We ran ωB97M-V//r2SCAN+rVV10 on tricarbonyl(trimethylenemethane)ruthenium adsorbed on a full inhibitor layer of 1,3-dimethylimidazol-2-ylidene (bound by IMe + H* → C5H9N2*; 0.7 per nm²) on methylated a-SiO2 representing SiOCH, with surface densities of 2.8 nm⁻² for Si-CH3 and 1.4 nm⁻² for OH (slab cell with a surface area of 1.45 nm²) (remark: not checked against measurements; one patch of a glass that a learned potential made; the slab may have a lower form) and found that its molecular adsorption energy, E(surface + molecule) − E(surface) − E(molecule) is -0.59 eV.